DFT results

At the r²SCAN level, In_Ga at the P core of the 90° Shockley partial dislocation in cubic gallium phosphide [F4̄3m] (Burgers vector 1/6⟨112⟩, line along ⟨110⟩, glide plane (111), core structure: glide set, with the double-period reconstruction, one defect per 15.4 Å of line) shows a shortest bond length of In at the dislocation core in the -2 charge state of 2.55 angstrom, a Löwdin atomic charge of In at the dislocation core (defect charge state -2) of 0.32 e, a distance from the dislocation core center to the most stable site, q = -2 of 0.6 angstrom and an excess Voronoi volume of its most stable site in the clean dislocation core, for charge state -2 of 4.0 %.